Q: What does r²SCAN+U+rVV10 give for orthorhombic F4 V1 [No. 67]?
A: The calculated E_g^dir is 2.08 eV.